HISS gives substitutional Rh on the Si site in β-Si₃N₄ (P6₃/m) (net spin 2 μB at charge -1 and 3 μB at charge -2) (remark: such values missed their lab check) a spectral width of the emission at T = 0 K (e⁻ capture, initial q = -1) of 0.58 eV and a spectral width of the emission at T = 0 K (h⁺ capture, initial q = -2) of 0.53 eV. HSE06 predicts that substitutional Be on the C site in 4H-SiC (P6₃mc) (on the quasi-cubic site of C, net spin 1 μB at charge +3 and 0 μB at charge +2) (remark: it has rearranged away from the named sites; such values missed their lab check) has a spectral width of the emission at T = 0 K (e⁻ capture, initial q = +3) of 0.41 eV. HSE06 gives a vacancy on the O sublattice in monoclinic HfO₂ (P2₁/c) (on the O site with 4 Hf neighbours at a mean 2.20 Å, net spin 1 μB at charge -1 and 2 μB at charge -2) (remark: the spin is unsure; the host also self-traps holes; such values missed their lab check) a spectral width of the emission at T = 0 K (h⁺ capture, initial q = -2) of 0.44 eV. DD-r²SCAN gives substitutional Si on the N site in hexagonal GaN (net spin 1 μB at charge +2 and 2 μB at charge +1, in a metastable form at charge +2) (remark: one charge is never the lowest (negative U); the same atoms are lower as another defect; such values missed their lab check) a spectral width of the emission at T = 0 K (e⁻ capture, initial q = +2) of 0.32 eV.